At the r2SCAN level, ScAcO3 (Imma) shows a net magnetic moment of 0.00 μB per atom.